Simulation summary

single N-for-O substitution in an amorphous oxide with cation composition In:Ga:Zn = 2:1:1, O site originally coordinated by two Ga at 1.86 and 1.90 Å and one In at 2.05 Å | HISS (remark: a learned potential made the glass; not checked against measurements, and a related check on crystals missed; one site in one model) | O vacancy filling energy relative to ½N2 (q = 0 empty, q = -1 filled, EF at the CBM, negative if exothermic) 0.13 eV | O vacancy filling energy relative to ½N2 (q = +2 empty, q = -1 filled, EF at the CBM, negative if exothermic) -0.61 eV